Q: What does harmonic transition-state theory on r2SCAN+rVV10//rev-vdW-DF2 give for the breakup of surface-bound HCOOH into adsorbed HCO and OH fragments on the (110) face of molybdenum already carrying 2.7 N(CH3)2 per square nanometer (surface cell area 1.12 nm²) (remark: the same calculation in rev-vdW-DF2 missed its lab check on clean surfaces' barriers; any barrier to entering the layer is left out)?
A: The log10(reaction probability per collision from the gas) at 300 °C, site blocking by the layer ignored is 0.0.

Task: estimate the harmonic transition-state theory on RPBE//rev-vdW-DF2 result for the reaction Rh(CH2CHCHCH2)(Cp)* → Rh(cyclo[CCHCHCHCH])(CH2CHCHCH2)* + H* on Rh(211) precovered with 7.9 NH per nm² (surface cell area 1.78 nm²) (remark: may be too fast, as any rise to the separated fragments isn't counted).
Answer: log10(reaction probability per collision from the gas) at 300 °C, site blocking by the layer ignored -29.8

Q: What does harmonic transition-state theory on r2SCAN+rVV10//rev-vdW-DF2 give for the reaction CH3CH2I* → CH3CHI* + H* on Ir(111) precovered with 2.9 CH2CHCH2 per nm² (1.03 nm² cell) (remark: the same calculation in rev-vdW-DF2 missed its lab check on clean surfaces' barriers; the layer rearranges into a higher form than its reference, and a lower one may exist; any barrier to entering the layer is left out)?
A: The log10(reaction probability per collision from the gas) at 300 °C, site blocking by the layer ignored is -3.9.

Task: estimate the harmonic transition-state theory on r2SCAN+rVV10//rev-vdW-DF2 result for the reaction Ru(Me-amd)2(CO)2* → Ru(Me-amd)2(CO)* + CO* on Ru(10-15) precovered with 5.9 CO per nm² (1.69 nm² cell, Me-amd: N,N'-dimethylacetamidinate) (remark: the same calculation in rev-vdW-DF2 missed its lab check on clean surfaces' barriers; the saddle has no imaginary mode on a rigid slab; any barrier to entering the layer is left out; may be too fast, as any rise to the separated fragments isn't counted).
Answer: log10(reaction probability per collision from the gas) at 300 °C, site blocking by the layer ignored 0.0